* bare Au(111), ordered monolayer of the thiol C6HF5S (R-SH → RS* + ½ H2, R = pentafluorophenyl), 3.92 molecules per nm², 2 per cell: optB88-vdW on rev-vdW-DF2 geometries (remark: this kind of calculation missed its lab check; without the metal adatoms that real thiolates bind; such changes were mostly too negative; noisy by about 0.05 eV; without the herringbone reconstruction) change in work function on coating 0.41 eV
* gas-phase reaction TiCp2Me2 + HF → TiCpMe2F + CpH: PBE0-D3(BJ) (remark: not checked against measurements) reaction enthalpy at 298 K -39.4 kJ/mol, reaction entropy at 298 K and 1 bar 64 J/(mol K)
* wurtzite GaN in P63mc, hexagonal, complex formed by a F-for-N substitution and a F-for-N substitution, in the q = 0 charge state: r²SCAN Bader charge of N (one atom 4.2 Å from the defect's centre) -1.61 e, Bader charge of Ga (one atom 4.4 Å from the defect's centre) 1.62 e, Bader charge of N (one atom 4.4 Å from the defect's centre) -1.61 e, Bader charge of N (one atom 4.5 Å from the defect's centre) -1.61 e, Bader charge of N (one atom 4.6 Å from the defect's centre) -1.59 e
* free-standing ZrO2 slab (parent phase: monoclinic P21/c, orientation: (110), cation layers: 12), adsorbate-free: r2SCAN+rVV10 (remark: the same calculation in HSE06 missed its lab check; the k-mesh can miss a band edge) ionisation energy (from the bulk band edge, mean of both faces) 6.12 eV
* HfSiO4 in I41/amd, In on Si's site: r2SCAN with HSE06 band edges + a polaron self-interaction correction (remark: this method missed its lab check on levels) zero phonon line (electron capture at charge 0) 5.88 eV, relaxation energy (electron capture at charge 0) 1.35 eV, mean phonon energy (electron capture at charge 0) 72 meV, classical barrier to nonradiative capture (electron capture at charge 0) 3.78 eV, emission width at 300 K (electron capture at charge 0) 0.78 eV
* Al/Sc-terminated Al3Sc(111) with adsorbed AlH3: r2SCAN+rVV10//rev-vdW-DF2 (remark: the same calculation in rev-vdW-DF2 missed its lab check; some starts fell apart, so it may be short-lived) adsorption energy (negative if bound) -2.12 eV, formation energy (against Al(s) and H2(g)) -0.57 eV
* free-standing α-Ga2O3(01-12) slab (corundum, R-3c) with 14 cation layers, bare slab, Miller indices for a 5.0 × 5.0 × 13.4 Å cell: one-shot HSE06 on r2SCAN+rVV10 orbitals and geometries (remark: not checked against measurements) surface energy (mean of both faces) 1.39 J/m2, energy relative to the bulk β (C2/m) phase 237.4 meV per cation, energy of the crystal that it was cut from relative to the bulk β (C2/m) phase 72.4 meV per cation
* Mo(CO) adsorbed on Mo(110): RPBE//rev-vdW-DF2 (remark: the same calculation in rev-vdW-DF2 missed its lab check) formation energy (against Mo(s), CH4(g), H2O(g) and H2(g)) 2.15 eV